Computed values

α-cristobalite SiO2(101) with 4.9 single silanols per nm², reaction O-H* + GeCl4 + H2O → O-GeCl3* + HCl + H2O (first ligand exchange), 1.63 nm² cell by transition-state theory on HSE06-D3(BJ)//r²SCAN+rVV10 with a ωB97M-V cluster correction (remark: r2SCAN+rVV10 missed its lab check on barriers; a higher saddle may lie on the way; a lower path may exist; the products lie above the transition state) => log_10 k(100 °C) for barrier crossing by the adsorbed reactant (k in s⁻¹) 2.2, log_10 k(200 °C) for barrier crossing by the adsorbed reactant (k in s⁻¹) 4.1, log_10 k(300 °C) for barrier crossing by the adsorbed reactant (k in s⁻¹) 5.3, log_10 k(400 °C) for barrier crossing by the adsorbed reactant (k in s⁻¹) 6.2
β-Si3N4(0001) with 6.0 NH2 and 6.0 NH per nm², reaction N-H* + GeMe4 → N-GeMe3* + CH4 (first ligand exchange), 1.50 nm² cell by transition-state theory on rev-vdW-DF2//r²SCAN+rVV10 (remark: r2SCAN+rVV10 missed its lab check on barriers) => log_10 k(100 °C) for barrier crossing by the adsorbed reactant (k in s⁻¹) -19.4, log_10 k(200 °C) for barrier crossing by the adsorbed reactant (k in s⁻¹) -12.8, log_10 k(300 °C) for barrier crossing by the adsorbed reactant (k in s⁻¹) -8.4, log_10 k(400 °C) for barrier crossing by the adsorbed reactant (k in s⁻¹) -5.4
SH,H-co-terminated Ge(100)-(2×1), one SH and one H per dimer, with same-side placement of every SH in the row, etch step (*Ge)2(*GeH)Ge(SH) + H2O(g) + H2O(g) → (*Ge)2Ge(OH)(SH) + *GeH2 + H2O(g) (H2O breaking the Ge-Ge dimer bond, with a second H2O as the proton's relay), site Ge starting with bonds to S at 2.26 Å and to Ge at 2.45, 2.46, 2.50 Å, 1.28 nm² cell by transition-state theory on HSE06-D3(BJ)//r²SCAN+rVV10 (remark: r2SCAN+rVV10 missed its lab check on barriers; this method's largest rise lies between other states) => base-10 logarithm of the forward rate constant in s⁻¹ at 25 °C, with the adsorbed state as the initial state -11.9, base-10 logarithm of the forward rate constant in s⁻¹ at 250 °C, with the adsorbed state as the initial state -1.8, base-10 logarithm of the forward rate constant in s⁻¹ at 600 °C, with the adsorbed state as the initial state 3.6
Si0.5Ge0.5(100)-(2×1) with its dimer atoms each bearing one Cl, etch step (*Si)SiCl3 + Cl(g) → *Si• + SiCl4(g) (Cl• breaking the last Si-Si back bond; once the site has reacted with 2 Cl2), site where one silicon atom initially binds three chlorine atoms at 2.05, 2.06 and 2.06 Å and a second silicon at 2.46 Å, in-plane cell area 1.22 nm² by transition-state theory on HSE06-D3(BJ)//r²SCAN+rVV10 (remark: this method missed its lab check on barriers; includes the strain of a crowded layer; one random arrangement of the alloy; semilocal DFT tends to lower or remove radicals' barriers) => base-10 logarithm of the forward rate constant in s⁻¹ at 25 °C, with the adsorbed state as the initial state 3.1, base-10 logarithm of the forward rate constant in s⁻¹ at 250 °C, with the adsorbed state as the initial state 7.0, base-10 logarithm of the forward rate constant in s⁻¹ at 600 °C, with the adsorbed state as the initial state 9.1